Q: What does r²SCAN+rVV10 give for the (31-2) surface of BaSr4O5 in C2/m?
A: The semilocal electron affinity χ = E_vac − EC is 0.53 eV and the ionization potential (semilocal DFT) is 3.88 eV.

Task: estimate the r²SCAN result for the (001) facet of tetragonal Zn3Co in I4/mmm, tetragonal.
Answer: E_surf 1.53 J m-2

Task: estimate the r²SCAN result for orthorhombic Hf2UN4 in Cmcm, orthorhombic.
Answer: mass density 12.25 g/cm3, decomposition energy (negative if stable) -10 meV atom⁻¹ and cohesive energy 7.19 eV/atom

Q: What does HSE give for monoclinic CaAl2O4 (calcium monoaluminate) in P2_1, monoclinic?
A: The theoretical minimum direct band gap is 6.13 eV.

Task: estimate the r²SCAN+rVV10 result for B33 NiZr in Cmcm, orthorhombic.
Answer: magnetic moment per atom 0.00 Bohr magnetons per atom

Task: estimate the r²SCAN result for orthorhombic Mg2Si5N8 in Pmn2_1, orthorhombic.
Answer: mass density 2.77 g/cm3, decomposition energy (negative if stable) 151 meV atom⁻¹ and cohesive energy 5.52 eV/atom

Q: What does r²SCAN give for tetragonal NbSe4 in P4/mcc, tetragonal?
A: The elastic shear modulus is 40 GPa and the modulus of elasticity is 97 GPa.

Q: What does r²SCAN give for the (102) facet of tetragonal SnIn2CdP4 in I-42m, tetragonal?
A: The IP is 5.36 eV.

Q: What does r²SCAN give for the (110) facet of cubic Re2NbTi in Fm-3m, cubic (remark: on (110), N next to Re and Ti, H to Nb, Re and Ti)?
A: The E_ads(dissociated NH3, adjacent fragments, r2SCAN) is -2.23 eV.

Q: What does r²SCAN give for A15 trimolybdenum silicide (species: O2)?
A: The exothermicity of the O2 uptake reaction is 7.75 eV per molecule and the O2 uptake by weight in the first reaction step is 10.1 %.

Task: estimate the r²SCAN result for orthorhombic Ti6SiN4 in Cmcm, orthorhombic.
Answer: formation energy per atom -1.62 eV/atom

Task: estimate the r²SCAN result for trigonal TlOs2Sc3 in P-3m1, trigonal.
Answer: mass density 10.95 g/cm3, decomposition energy (negative if stable) 106 meV atom⁻¹, cohesive energy 5.43 eV/atom and DOS at EF 0.44 per eV per atom

Q: What does r²SCAN give for tetragonal Ta5Ge3 in I4/mcm, tetragonal?
A: The V/N is 16.5 Å³/atom.

Task: estimate the r²SCAN+rVV10 result for trigonal SnSb2Te3 in P3m1, trigonal.
Answer: V/N 32.1 Å³/atom

Task: estimate the r²SCAN result for tetragonal Pt2NiFe in P4/mmm, tetragonal.
Answer: elastic shear modulus 104 GPa and modulus of elasticity 271 GPa

Q: What does r²SCAN give for the Cl interstitial in orthorhombic RuZr3O in Cmcm, orthorhombic (remark: with one O atom pushed out of its site)?
A: The relaxation volume of one Cl interstitial is 25.4 Å^3.

Q: What does r²SCAN+rVV10 give for the (11-20) facet of rhombohedral In4CdSb4Se in R3m, rhombohedral?
A: The IP is 4.90 eV.

Task: estimate the r²SCAN+rVV10 result for tetragonal SrSe2S in P-42_1m, tetragonal.
Answer: magnetic moment per atom 0.00 Bohr magnetons per atom

Task: estimate the r²SCAN result for orthorhombic Al9Cu4Sc11 in Cmmm, orthorhombic.
Answer: elongation ratio of the Wulff shape 1, flatness of the Wulff polyhedron 1.085, area fraction of the dominant facet family in the Wulff shape 19 %, average surface energy of the equilibrium crystal shape 1.51 J m-2, formation energy of a 5 nm nanoparticle -0.245 eV/atom and sphericity Ψ of the equilibrium particle shape 0.96

Q: What does band alignment (HSE06, as a correction to r²SCAN+rVV10) give for the (001) facet of monoclinic NbNd2KO6 in C2/m, monoclinic (remark: 4f levels left out)?
A: The lowest energy barrier for charge injection from rutile-phase TiO2 with the HSE06 hybrid functional is -3.18 eV, the VBO relative to rutile TiO2 (HSE06, positive for a VBM below that of the rutile) is -3.18 eV and the CBO with respect to rutile TiO2 (HSE06, lowest-energy surface) is 4.94 eV.

Q: What does r²SCAN give for rhombohedral Tm2GeS in R-3m, rhombohedral (remark: 4f levels left out)?
A: The theoretical band-gap energy is 0.00 eV.

Task: estimate the r²SCAN+rVV10, against HSE06's band edges result for a Cu dopant on a Zn site in rhombohedral ZnMg4Se5 in R3m, rhombohedral.
Answer: acceptor ionisation energy (EA − EV) 1.79 eV and deepest defect level measured from the nearest band edge 1.26 eV

Q: What does r²SCAN+rVV10 give for rhombohedral Bi4Te3S3 in R3m, rhombohedral?
A: The mass density is 7.17 g/cm3, the decomposition energy (negative if stable) is 15 meV atom⁻¹ and the cohesive energy is 3.02 eV/atom.

Task: estimate the r²SCAN result for the (110) surface of NiRh3Zn4 in P4/mmm (remark: on (110), O next to Ni, H to Rh).
Answer: r2SCAN H2O* dissociation barrier 0.70 eV, H2O dissociation barrier starting from the gas-phase molecule at the r2SCAN level 0.28 eV and transition-state energy ETS for dissociative adsorption of H2O (r²SCAN) 0.284 eV

Q: What does r²SCAN+U+rVV10 give for ScWO4 in P2/c?
A: The theoretical minimum direct band gap is 1.65 eV.

Task: estimate the r²SCAN+U result for orthorhombic NbTiYO6 in Pna2_1, orthorhombic.
Answer: theoretical minimum direct band gap 3.66 eV

Task: estimate the HSE06 with spin-orbit coupling result for monoclinic HfTeSe in P2_1/m, monoclinic.
Answer: theoretical band-gap energy 0.10 eV

Q: What does the RPA on parting layers (on PBEsol's orbitals, with r²SCAN+D4's spacing and relaxation) give for rhombohedral HfLi2I6 in R-3, rhombohedral?
A: The ACFDT-RPA exfoliation energy E_exf is 10.0 meV/Å^2.

Task: estimate the r²SCAN result for tetragonal InPd2O4 in I4_1/a, tetragonal.
Answer: magnetic moment per atom 0.00 Bohr magnetons per atom

Task: estimate the r²SCAN result for monoclinic ZrSi2O6 in C2/c, monoclinic.
Answer: V/N 13.3 Å³/atom

Q: What does r²SCAN give for Hf2InC MAX phase in P63/mmc (no spin)?
A: The V/N is 17.6 Å³/atom.

Q: What does DD-RSH-CAM give for titanite-type AlCaSiO4F?
A: The theoretical band-gap energy is 9.62 eV.